formula, space group, case, functional, remark, result
zinc blende ZnS, -, "Ga_{i} diffusion, path: the lowest for long-range travel, charge +3", DFT-HSE06, a rival form or path lies close; not checked against measurements, "pressure derivative of the migration barrier, dE_m/dP 4.1 Å^3; strain derivative of the migration barrier for biaxial strain in the (001) plane (tensile positive), minimum over orientations -89 meV/%; biaxial strain sensitivity of the activation energy for migration, (001) plane, tension positive, signed maximum over orientations 25 meV/%; minimum strain derivative of the migration barrier over orientations, uniaxial stress along [110] (tensile strain positive) -45 meV/%; highest change in migration barrier per unit tensile strain over all orientations, uniaxial stress along [110] 38 meV/%"
alpha-quartz GeO2, P3121, "B migration by the interstitial mechanism, path: the lowest for long-range travel along one line, charge +3", DFT-PBEsol, depends on the cell's size; a rival form or path lies close; not checked against measurements, "pressure derivative of the migration barrier, dE_m/dP -5.4 Å^3; dE_m/dε for in-plane biaxial strain, (001) plane (ε > 0 in tension) 56 meV/%; minimum strain derivative of the migration barrier over orientations, uniaxial stress along [100] (tensile strain positive) 0 meV/%; highest change in migration barrier per unit tensile strain over all orientations, uniaxial stress along [100] 46 meV/%"
anatase TiO2, I41/amd, "Ru_{i} diffusion, path: the lowest for long-range travel, charge +4", DFT-PBEsol, a rival form or path lies close; not checked against measurements, "pressure derivative of the migration barrier, dE_m/dP -0.5 Å^3"
bcc Ta, -, "vacancy-mediated Co diffusion on the Ta sublattice, path: the lowest for long-range travel", DFT-PBEsol, this method missed its lab check, "pressure derivative of the migration barrier, dE_m/dP 2.6 Å^3; strain derivative of the migration barrier for biaxial strain in the (110) plane (tensile positive), minimum over orientations -50 meV/%; biaxial strain sensitivity of the activation energy for migration, (110) plane, tension positive, signed maximum over orientations -14 meV/%; strain sensitivity of the diffusion (migration) barrier, ∂E_m/∂ε, uniaxial stress along [100], tension positive -9 meV/%"
alpha-Al2O3, -, "C_{i} diffusion, path: the lowest for long-range travel, charge +4", DFT-HSE06, depends on the cell's size; a rival form or path lies close; not checked against measurements, "pressure derivative of the migration barrier, dE_m/dP 4.0 Å^3; dE_m/dε for in-plane biaxial strain, (001) plane (ε > 0 in tension) -311 meV/%; minimum strain derivative of the migration barrier over orientations, uniaxial stress along [100] (tensile strain positive) -196 meV/%; highest change in migration barrier per unit tensile strain over all orientations, uniaxial stress along [100] 2 meV/%"
3C-Ag, -, "vacancy-mediated Cr diffusion on the Ag sublattice, path: the lowest for long-range travel", DFT-r2SCAN, a rival form or path lies close; the same calculation in PBEsol missed its lab check, "pressure derivative of the migration barrier, dE_m/dP 3.0 Å^3; strain derivative of the migration barrier for biaxial strain in the (111) plane (tensile positive), minimum over orientations -30 meV/%; biaxial strain sensitivity of the activation energy for migration, (111) plane, tension positive, signed maximum over orientations -12 meV/%; minimum strain derivative of the migration barrier over orientations, uniaxial stress along [100] (tensile strain positive) -51 meV/%; highest change in migration barrier per unit tensile strain over all orientations, uniaxial stress along [100] 21 meV/%"
zincite (ZnO), -, "vacancy-mediated Sc diffusion on the Zn sublattice, path: the lowest for long-range travel within one plane, charge -1", DFT-HSE06, a rival form or path lies close; not checked against measurements, "pressure derivative of the migration barrier, dE_m/dP 2.5 Å^3; dE_m/dε for in-plane biaxial strain, (001) plane (ε > 0 in tension) 5 meV/%; minimum strain derivative of the migration barrier over orientations, uniaxial stress along [100] (tensile strain positive) -4 meV/%; highest change in migration barrier per unit tensile strain over all orientations, uniaxial stress along [100] 10 meV/%"
zinc blende GaP, -, "Co_{i} diffusion, path: the lowest for long-range travel, charge +1", DFT-HSE06, a rival form or path lies close; not checked against measurements, "pressure derivative of the migration barrier, dE_m/dP 5.1 Å^3; strain derivative of the migration barrier for biaxial strain in the (001) plane (tensile positive), minimum over orientations -39 meV/%; biaxial strain sensitivity of the activation energy for migration, (001) plane, tension positive, signed maximum over orientations -28 meV/%; minimum strain derivative of the migration barrier over orientations, uniaxial stress along [110] (tensile strain positive) -31 meV/%; highest change in migration barrier per unit tensile strain over all orientations, uniaxial stress along [110] -8 meV/%"